Within DFT (r2SCAN), InAl4P4As (R3m) (+1% uniaxial strain along [1-100]) is found to have a computed smallest direct gap of 2.396 eV.